First-principles data

With DFT-r2SCAN, we obtain for ScNi4Zn2 (I4/mmm) an elastic constant (C11) of 196 GPa, an elastic constant (C12) of 166 GPa, an elastic constant (C13) of 104 GPa, an elastic constant (C33) of 250 GPa, an elastic constant (C44) of 47.8 GPa and an elastic constant (C66) of 64.8 GPa. With DFT-r2SCAN, we obtain for Hf3Pt3As4 (I-43d) a quadrupole coupling size (As) of 91.5 MHz and a highest NQR line (As) of 45.7 MHz.